Computed values

According to PBEsol, ordered SrSe0.8Te0.2 in Immm (+3.6% axial strain along [001] at fixed cross-section) has a strain energy per atom of 9.131 meV atom⁻¹ and a uniaxial stress (+ tensile, − compressive) of 2.533 GPa.
According to Tersoff (force field), GeSi2 in P-3m1 ((0001) biaxial strain, ε = +1%) has a strain energy per atom of 2.627 meV atom⁻¹ and a mean in-plane stress (negative in compression) of 1.995 GPa.
According to optPBE-vdW, In2Ga2PAs3 in R3m (+3% biaxial strain in the (10-10) plane) has a strain energy per atom of 14.71 meV atom⁻¹ and a mean in-plane stress (negative in compression) of 2.946 GPa.
At the r2SCAN level, Al2GaP2As in P3m1 ((0001) biaxial strain, ε = +1.5%) shows a strain energy per atom of 5.470 meV atom⁻¹ and a mean in-plane stress (negative in compression) of 2.752 GPa.
At the Stillinger-Weber (force field) level, ZnS (zinc sulfide) in P3m1 ((11-20) biaxial strain, ε = +2%) shows a strain energy per atom of 4.682 meV atom⁻¹ and a mean in-plane stress (negative in compression) of 1.883 GPa.
According to GFN1-xTB (tight binding), spinel zinc gallate (uniaxial [111] strain of -1%) has a strain energy per atom of 0.471 meV atom⁻¹ and a uniaxial stress (+ tensile, − compressive) of -1.296 GPa.
According to SevenNet-l3i5 (machine-learned potential), LaTiPt2Zn in I-4m2 (+1.5% biaxial strain in the (100) plane) has a strain energy per atom of 1.931 meV atom⁻¹ and a mean in-plane stress (negative in compression) of 1.025 GPa.
According to PET-MAD-S 1.6 (machine-learned potential), Bi2O2Se (bismuth oxyselenide) in I4/mmm (shear strain of +4.5% between the [001] and [110] directions) has a strain energy per atom of 1.701 meV atom⁻¹ and a τ_shear of 0.697 GPa.
According to PBEsol, ordered Ga0.75Al0.25P0.25As0.75 in P3m1 (biaxially strained by +2% in the (0001) plane, cell otherwise fixed) has a strain energy per atom of 9.671 meV atom⁻¹ and a mean in-plane stress (negative in compression) of 3.359 GPa.
According to PBEsol, ordered In0.25Ga0.5Al0.25Sb in Amm2 (biaxially strained by -3% in the (100) plane, cell otherwise fixed) has a strain energy per atom of 21.68 meV atom⁻¹ and a mean in-plane stress (negative in compression) of -4.090 GPa.
According to PET-OMat-S (machine-learned potential), Cr4MnCaSe8 in F-43m (uniaxial [111] strain of +1%) has a strain energy per atom of 0.434 meV atom⁻¹ and a uniaxial stress (+ tensile, − compressive) of 0.567 GPa.
At the r²SCAN-L level, AlB2P2As in I-4m2 (+2% biaxial strain in the (001) plane) shows a strain energy per atom of 8.524 meV atom⁻¹ and a mean in-plane stress (negative in compression) of 4.505 GPa.
According to r2SCAN, ordered Sc0.5In0.5WN3 in Pm ((100) biaxial strain, ε = -1%) has a strain energy per atom of 1.983 meV atom⁻¹ and a mean in-plane stress (negative in compression) of -2.244 GPa.
According to PET-MAD-S 1.6 (machine-learned potential), Ge2Si in P-3m1 ((0001) biaxial strain, ε = +1.5%) has a strain energy per atom of 4.859 meV atom⁻¹ and a mean in-plane stress (negative in compression) of 2.305 GPa.
According to rVV10, ZnN6 in P2_1/c (uniaxial [010] strain of +1.5%) has a strain energy per atom of 0.219 meV atom⁻¹ and a uniaxial stress (+ tensile, − compressive) of 0.357 GPa.
According to PBEsol, Ti6SeO5 in P-62m (-2% biaxial strain in the (10-10) plane) has a strain energy per atom of 12.32 meV atom⁻¹ and a mean in-plane stress (negative in compression) of -9.640 GPa.
At the PET-OMAD-S (machine-learned potential) level, BeTe in F-43m (+2.25% shear strain between [110] and [001]) shows a strain energy per atom of 1.656 meV atom⁻¹ and a τ_shear of 1.083 GPa.
According to LDA, ordered Cd0.8Zn0.2Se0.2Te0.8 in I-4m2 ((001) biaxial strain, ε = -2.25%) has a strain energy per atom of 4.764 meV atom⁻¹ and a mean in-plane stress (negative in compression) of -1.113 GPa.
According to PET-OMat-S (machine-learned potential), Sn5GeSi3C in Cm ((001) biaxial strain, ε = -3%) has a strain energy per atom of 15.26 meV atom⁻¹ and a mean in-plane stress (negative in compression) of -3.305 GPa.
At the Tersoff (force field) level, 4H-SiC in P63mc (+1.5% shear strain between [0001] and [1-100]) shows a strain energy per atom of 1.161 meV atom⁻¹ and a τ_shear of 2.394 GPa.
At the LDA level, Zn2SeTe in P-4m2 (+1% uniaxial strain along [001]) shows a strain energy per atom of 0.288 meV atom⁻¹ and a uniaxial stress (+ tensile, − compressive) of 0.502 GPa.
At the PBEsol level, NaCaLuH6 in P-6 (-0.5% biaxial strain in the (0001) plane) shows a strain energy per atom of 0.190 meV atom⁻¹ and a mean in-plane stress (negative in compression) of -0.582 GPa.
According to r2SCAN, PbCd2S3 in Imm2 (+4.5% uniaxial strain along [001], other dimensions held) has a strain energy per atom of 9.909 meV atom⁻¹ and a uniaxial stress (+ tensile, − compressive) of 2.462 GPa.
According to r2SCAN, AlBAs2 in P-4m2 ((001) biaxial strain, ε = +0.5%) has a strain energy per atom of 0.501 meV atom⁻¹ and a mean in-plane stress (negative in compression) of 0.897 GPa.